DFT results

At the r2SCAN+rVV10 with HSE06 band edges level, Er on Bi's site in AgBi2Se3Cl (space group P21/m) (site 2e at 0.19 0.25 0.93, in the growth that favours it most) shows a formation energy with Fermi level at valence band top (charge 0) of 0.87 eV. At the r2SCAN with HSE06 band edges level, In on Zn's site in Ag2ZnIn2S5 (space group Cm) (in the growth that favours it most) shows a formation energy with Fermi level at valence band top (charge +1) of -0.61 eV and a formation energy with Fermi level at valence band top (charge 0) of 0.61 eV. According to r2SCAN with HSE06 band edges, the v(Zn) defect in gahnite (ZnAl2O4) (defect formation energy minimized over growth conditions) has a formation energy with Fermi level at valence band top (charge +4) of 3.11 eV, a formation energy with Fermi level at valence band top (charge +2) of 3.26 eV, a formation energy with Fermi level at valence band top (charge -1) of 5.84 eV and a formation energy with Fermi level at valence band top (charge -2) of 8.27 eV. According to r2SCAN with HSE06 band edges, the Sr(Ag) defect in tetragonal AgZn2AlSe4 (space group I-42m, No. 121) (defect formation energy minimized over growth conditions) has a formation energy with Fermi level at valence band top (charge +1) of 0.66 eV and a formation energy with Fermi level at valence band top (charge 0) of 2.85 eV.